Calculated properties

Task: estimate the r2SCAN meta-GGA result for interstitial H near the interface of SiO2 on Si(110) (0.0 Å into the Si from interface 2, bonded to 1 O at charge +1, bonded to 1 Si at charge -1) (remark: one site in one model; its depth differs with its charge; the same calculation in HSE06 missed its lab check).
Answer: Hubbard U of the defect level, U_eff, with q = 0 as the middle charge state -0.34 eV

Task: estimate the r²SCAN+rVV10 result for an antipolar o-HfO₂ (100) film (Pbca, freestanding, 6 cation layers thick) (orientation given for a 10.0 × 5.2 × 5.0 Å bulk cell, each surface carrying 1 adsorbed HF per 26 Å²) (remark: not checked against measurements).
Answer: out-of-plane distance between metal-ion layers 1 and 2, numbered from each free surface and averaged over the two 2.295 Å, out-of-plane distance between metal-ion layers 2 and 3, numbered from each free surface and averaged over the two 2.690 Å and out-of-plane distance between metal-ion layers 3 and 4, numbered from each free surface and averaged over the two 2.298 Å

Q: What does r²SCAN+rVV10 give for AlN with dual cation substitution by Zn (4.17%) and Zr (4.17%) in the layered-hexagonal (h-BN-type) phase, layers held planar (zero stress, one Al₄₄Zn₂Zr₂N₄₈ special quasirandom structure (SQS))?
A: The effective CN of Al is 4.6, the average first-shell bond length of Al is 1.948 Å, the effective CN of Zn is 4.7, the average first-shell bond length of Zn is 2.073 Å, the effective CN of Zr is 4.9 and the average first-shell bond length of Zr is 2.087 Å.

Task: estimate the r²SCAN+rVV10 result for GaN with dual cation substitution by Zn (8.33%) and Si (8.33%) in the layered-hexagonal (h-BN-type) phase, layers held planar (zero stress, one Ga₄₀Zn₄Si₄N₄₈ special quasirandom structure (SQS)).
Answer: effective CN of Ga 3.6, average first-shell bond length of Ga 1.943 Å, effective CN of Zn 3.3, average first-shell bond length of Zn 1.972 Å, effective CN of Si 4.1 and average first-shell bond length of Si 1.828 Å

Q: What does PW6B95-D3(BJ)//ωB97X-D3(BJ) give for the reactant complex of the gas-phase ligand exchange MoOCl3 + BH3 → MoH(O)Cl2 + BH2Cl (doublet) (remark: not checked against measurements)?
A: The relative enthalpy at 298 K (vs. separated reactants) is -84.0 kJ/mol.

Task: estimate the PBEsol on HSE06 geometries result for the model's 2 O atoms bonded to three Al and one Zn in the amorphous Al2O3 in a stack of bilayer of a-Al₂O₃ on top of a-In₃GaZn₂O₈ (remark: atoms' shifts narrowly missed their lab check; one small model of the interface; includes this model's interface dipole).
Answer: mean initial-state O 1s binding energy shift relative to the average in the amorphous In₃GaZn₂O₈ interior -0.34 eV, lowest initial-state O 1s BE shift with respect to the average line position inside the a-In₃GaZn₂O₈ -0.34 eV and maximum O 1s binding-energy shift in the initial-state approximation, referenced to the mean in the amorphous In₃GaZn₂O₈ interior -0.33 eV

Task: estimate the harmonic transition-state theory on rev-vdW-DF2 result for the reaction ScCp3* → Sc(cyclo[CCHCHCHCH])Cp2* + H* on Al/Sc-terminated Al3Sc(111) (remark: this method missed its lab check on barriers; a lower path, on which other bonds change too, may exist).
Answer: log10 of the forward rate constant in s⁻¹ at 200 °C 4.0, log10 of the forward rate constant in s⁻¹ at 300 °C 5.6, log10 of the forward rate constant in s⁻¹ at 400 °C 6.8 and log10 of the reactive sticking coefficient at 300 °C -0.1

Task: estimate the r²SCAN+rVV10 result for MeSH adsorbed on bare RuO2(110) (molecular adsorbate, areal density 0.85 nm⁻²) (remark: this method missed its lab check; the slab's magnetism is unchecked; the slab's magnetism is probably much exaggerated; at best metastable, as a reacted form is lower in r2SCAN+rVV10).
Answer: electronic adsorption energy ΔE_ads, exothermic negative -1.80 eV

Q: What does dielectric-dependent range-separated hybrid r²SCAN give for Cr on W's site beside O on Se's site in free-standing monolayer 2H-WSe2 (remark: such values missed their lab check)?
A: The ε(0/−) − Ev is 1.61 eV, the Ec − ε(0/−) is 0.96 eV, the (0/-1) transition level referenced to vacuum is -4.15 eV, the ε(−/2−) − Ev is 2.77 eV, the Ec − ε(−/2−) is -0.20 eV and the (-1/-2) transition level referenced to vacuum is -2.99 eV.

Q: What does HSE06-D3//r²SCAN+rVV10 give for ClF₃ adsorbate on Si–CH₃-functionalized α-cristobalite SiO₂(101) (Si–CH₃: 4.9 nm⁻²) (molecular adsorbate, areal density 0.61 nm⁻²) (remark: not checked against measurements; at best metastable, as a reacted form is lower in r2SCAN+rVV10)?
A: The electronic adsorption energy ΔE_ads, exothermic negative is -0.29 eV.

Q: What does PBEsol ΔSCF on r²SCAN+rVV10 geometries give for a Cl atom (in Cl3Hf; bonded to Hf) of the adsorbed product of the step HfCl4 → HfCl3* + Cl* on clean m-ZrO₂(1̄11) (areal coverage of 0.75 per square nanometer) (remark: its lab check passed, but had no case like this; the product may have lower forms)?
A: The Cl 2p3/2 XPS binding energy referred to the vacuum level of the surface before adsorption and calibrated to a single measured peak is 204.41 eV.

Q: What does r²SCAN+rVV10 give for an isolated Sr atom on suspended single-layer h-BN containing a hexavacancy whose 6 edge atoms are each passivated by one H (saddle-point geometry for through-sheet diffusion)?
A: The shortest Sr-B distance is 2.68 Å and the energy required to deform the sheet is 2.48 eV.